First-principles data

Compound  Symmetry  Case  Functional  Remark  Result
CF2 on fluorinated MgO(111) with bridging F at a surface density of 13.1 nm⁻²  -  intact molecule, surface coverage 1.09 nm^-2  r2SCAN+rVV10  -  shortest adsorbate-surface C(ads)···F(surf) contact (non-bonded) 2.74 angstrom; largest change in C-F bond length on adsorption 0.001 angstrom
B-doped silica glass with B/Si = 4/15 (simulated as Si30B8O72)  -  reaction Si-O + NH3 → Si-NH2 + H-O of one molecule with one Si-O bond, at one 1.62 Å bond picked for a low transition state, with the attacked Si bonded to 4 O, and the leaving O to 1 B and 1 Si at an angle of 126° to the bond, in the product  r2SCAN+rVV10  the glass is a bond-switching model; other bonds change too  Bader charge on the attacked Si atom 3.23 e; AIM charge on the departing oxygen atom -1.46 e; Bader charge of the nitrogen from the molecule -1.67 e; AIM charge on the hydrogen atom being transferred 0.66 e
(001) face of silicon (2×1 structure, rest of the surface covered with H)  -  band of the rock of GeH3 bonded to Ge (2 modes per cell) at the reacting site after the step Ge2H6(g) → Ge2H5* + H* (at the two atoms of one dimer (bare Si and bare Si)), A_cell = 2.4 nm²  PBEsol  the product may have lower forms  intensity-weighted mean harmonic frequency 437 cm^-1
β-Ga2O3  C2/m  Li on Ga's site next to a vacancy of O, charge +2, spin 1, on the Ga site with 4 O at a mean 1.84 Å and the O site with 3 Ga at a mean 1.91 Å, about Cs symmetry, nucleus: Ga with 4 O at 1.83 to 1.89 Å, 1.89 Å from the atom with the most spin, mean of 2 alike  HSE06  the isotropic part lacks core polarization  isotropic hf interaction constant a of ⁶⁹Ga -36.4 MHz; anisotropic part (A∥ − a_iso)/2 of the ⁶⁹Ga hyperfine interaction 0.60 MHz
hafnium on the silicon site near the HfO2/silicon(001) interface  -  1.3 Å into the Si from interface 2, the lower (001) face of Si against HfO2, at a site bonded to 4 Si  HSE06  one site in one model; a metastable level; includes a wider rearrangement of the stack; not converged with the cell's size; its depth differs with its charge; includes rebonding  charge transition level above the Si VBM for +2 → +1, at the fixed geometry of the initial charge state 1.35 eV; E(q = +1, geometry of q = +2) − E(q = +1, relaxed geometry) 0.21 eV; charge transition level above the Si VBM for +1 → +2, at the fixed geometry of the initial charge state 0.59 eV; E(q = +2, geometry of q = +1) − E(q = +2, relaxed geometry) 0.54 eV; ΔQ (+2/+1) 6.4 amu^½ Å
clean (0001) surface of ruthenium  -  band of the bend of CH bonded to two C, Pt and Ru (mixed with the C-C stretch of CH bonded to two C, Pt and Ru; C-C stretch of CH2 bonded to C and Ru; the 4th highest in wavenumber of 8 such; one mode per cell) at the reacting site after the step Pt(MeCp)Me3 → C9H15Pt* + H* (Pt(MeCp)Me3 dissociates at a C-H bond of the ring's methyl), A_cell = 1.0 nm²  PBEsol  not checked against measurements; the product may have lower forms  infrared intensity I⊥ (per cell, field perpendicular to the surface plane) 0.1 km/mol
4H-silicon carbide  P63mc, no. 186  defect pair of a nitrogen-on-carbon substitution and an oxygen-on-carbon substitution, C(h)–C(h) pair, M = 1 μB (q = +2), M = 0 μB (q = +1), metastable at q = +1  HSE06  the pair isn't bound at some charges; such values missed their lab check  PL FWHM (0 K, electron capture, initial charge +2) 0.30 eV
amorphous SiOₓ with x = 1.5 (modelled as Si44O66)  -  one He atom, at one cell's lowest site, centred 3.1 Å from the nearest atom of the undisturbed glass, closest contact He to O 3.11 Å  r2SCAN on r2SCAN+rVV10 geometries  not checked against measurements; the glass is a bond-switching model  insertion energy (from the gas phase, negative when bound) -0.01 eV